crystal & system & theory & remark & ¹⁷O C_Q [MHz] & asymmetry parameter η of the electric field gradient tensor \\
\hline
a-InGaZnO₄ & O atom (bonded to 3 In and 1 Ga; 3.34 Å from the defect) at an O vacancy (charge +2; the missing O was bonded to 1 In, 2 Ga and 1 Zn; nearest metals Ga at 2.3 Å, In at 2.4 Å, Ga at 2.5 Å, Ga at 2.8 Å and Zn at 2.9 Å) & r2SCAN & such values missed their lab check; a learned potential made the glass & 2.37 & 0.83 \\